compound, functional, remark, result
KTaO3/LaGaO3 heterostructure on a (001) KTaO3 substrate, a dielectric-dependent hybrid + spin-orbit coupling, this method failed a lab check: barrier for electrons, conduction band lineup (second layer measured from the first layer) 1.746 eV
GaAs/Al0.625Ga0.375As0.9375P0.0625 heterostructure on a (001) GaAs substrate, HSE06 + spin-orbit coupling, -, conduction band lineup (second layer measured from the first layer) 0.269 eV; valence band lineup (first layer measured from the second layer) 0.390 eV; calculated band gap of the first layer 1.304 eV; calculated band gap of the second layer 1.963 eV
ZnO/Zn0.6875Mg0.3125O heterostructure on a (10−10) GaN substrate, HSE06 + spin-orbit coupling, -, conduction band lineup (second layer measured from the first layer) 0.390 eV; calculated band gap of the first layer 2.475 eV; calculated band gap of the second layer 3.129 eV
LaIn0.25Ga0.75O3/KNbO3 heterostructure on a (001) SrTiO3 substrate, a dielectric-dependent hybrid + spin-orbit coupling, this method failed a lab check: barrier for electrons, conduction band lineup (second layer measured from the first layer) -2.671 eV
Al0.125Ga0.875As0.75Sb0.25/Ge heterostructure on a (110) Ge substrate, HSE06 + spin-orbit coupling, this method failed a lab check: barrier for electrons, conduction band lineup (second layer measured from the first layer) -0.155 eV
Zn0.75Cd0.25Se0.25Te0.75/Zn0.25Cd0.75S0.4375Te0.5625 heterostructure on a (001) GaSb substrate, HSE06 + spin-orbit coupling, -, conduction band lineup (second layer measured from the first layer) -0.451 eV; valence band lineup (first layer measured from the second layer) 0.233 eV; calculated band gap of the first layer 1.596 eV; calculated band gap of the second layer 1.377 eV
Hg0.3125Cd0.6875S0.0625Te0.9375/Mg0.4375Cd0.5625Te heterostructure on a (001) CdTe substrate, HSE06 + spin-orbit coupling, -, conduction band lineup (second layer measured from the first layer) 0.887 eV; valence band lineup (first layer measured from the second layer) 0.425 eV; calculated band gap of the first layer 0.629 eV; calculated band gap of the second layer 1.941 eV
Al0.75Ga0.25As0.5P0.5/Al0.625Ga0.375As0.4375P0.5625 on AlAs(001), HSE06 + spin-orbit coupling, -, conduction band lineup (second layer measured from the first layer) 0.027 eV; valence band lineup (first layer measured from the second layer) -0.056 eV; calculated band gap of the first layer 1.872 eV; calculated band gap of the second layer 1.842 eV